DFT results

Crystal	Case	Theory	Remark	Work function Φ [eV]
SbNbTe4	sheet, +3% uniaxial strain in its plane, at right angles to a shortest lattice vector, other dimensions held	PBEsol	-	4.50
ZrSnSe4	ultrathin sheet, uniaxial ΔL/L_0 = +4.8% along the in-plane direction orthogonal to a shortest lattice vector	RPBE	doubtful	5.84
MoReS4	sheet, +1.5% biaxial strain in its plane	r²SCAN+SOC	-	4.59
NbTe2	sheet	PBE	-	4.64
TiSeTe	ultrathin sheet	optB88-vdW	doubtful	4.41
NbS2	ultrathin sheet, in the unit cell of NbSe2	r2SCAN	-	6.25
CuBr2	ultrathin sheet	PBE	-	5.98
ordered Hf0.5Ti0.5Se2	ultrathin sheet, +1% uniaxial strain along the shortest lattice vector	LDA	-	5.55
Fe2SbCl	ultrathin sheet, in the unit cell of Fe2AsCl	vdW-DF-cx	doubtful	4.99
LaYTe6	ultrathin sheet, in-plane ε_xx = ε_yy = +0.75%	PBE	-	4.94
FeI2	ultrathin sheet	PBE	-	4.98
SnIn2Te4	sheet	r2SCAN	-	5.08
NbWTe4	sheet	PBEsol	-	5.00
Hf2TiSe6	ultrathin sheet, uniaxial ΔL/L_0 = -2% along the in-plane direction orthogonal to a shortest lattice vector	PBE	-	5.19
GeSb2S4	ultrathin sheet, in the unit cell of GeSb2Se4	rev-vdW-DF2	doubtful	6.37
TaS2	ultrathin sheet, in-plane ε_xx = ε_yy = +2%	PBE	-	5.98